Calculated properties

α-CuVO$_{3}$, (0001) facet / r²SCAN / IP: 5.65 eV